Simulation summary

| compound | symmetry | experiment | functional | formation enthalpy [eV per atom] |
|---|---|---|---|---|
| SiP | C2/m, #12 | SiP (Cmc21): formation enthalpy -62 kJ/mol (298 K, relative to white phosphorus) | DFT (r2SCAN) | -0.1 |
| Sr2Mg(BO3)2 | R-3m, #166 | - | r2SCAN+rVV10 | -3.1 |
| YZr2TaO8 | P2/c, #13 | - | DFT (r2SCAN) | -3.6 |
| ZnBe26O27 | F-43m, #216 | - | DFT (r2SCAN) | -2.9 |
| skutterudite EuFe4P12 | - | - | DFT (r2SCAN) | -0.5 |
| Pb2TiVO6 | Ima2 | - | r2SCAN+U | -2.2 |
| HfTe2O6 | C2/m, #12 | - | DFT (r2SCAN) | -1.9 |
| ThS | P63/mmc | ThS (Fm-3m): formation enthalpy -2.168 eV/atom (298 K) | DFT (r2SCAN) | -1.9 |
| Mg6Ti3O5N4 | P-3m1, #164 | - | DFT (r2SCAN) | -2.4 |
| Hg2MoO4 | P2/c | - | hybrid DFT (HSE06) | -1.2 |
| CoZn | P4/mmm, #123 | - | DFT (r2SCAN) | 0.0 |
| Zr3O4 | Pmm2 | - | DFT (r2SCAN) | -3.2 |